Calculated properties

* TaInO2 (space group P2_1/c): DFT-r2SCAN average volume per atom 16.6 Å³ per atom
* W2SnZrN6 (space group P2_1/c): r²SCAN+rVV10 average volume per atom 12.7 Å³ per atom
* Sr2CuFeN2 (space group P42/mnm): DFT-r2SCAN total magnetic moment per atom 0.00 μ_B/atom
* GaCr3Ti3Ge2 (space group P-62m): DFT-r2SCAN mass density 6.35 g/cm3, cohesive energy 4.27 eV per atom, density of states at the Fermi level 0.502 per eV per atom
* Ni3Cu2S4 (space group R3m): r²SCAN+rVV10 total magnetic moment per atom 0.00 μ_B/atom
* Os2MgO6 (2-1-13) surface (space group R3): DFT-r2SCAN (remark: may be polar) surface energy 1.42 J m⁻²
* Co4GaGe3 (space group R3): DFT-r2SCAN compression modulus 172 GPa
* NiCa3Si6 (space group R3m), temperature: 1200, phases: both: DFT-r2SCAN crystal volume V at T = 1200 K from ab initio MD 21.44 Å³ per atom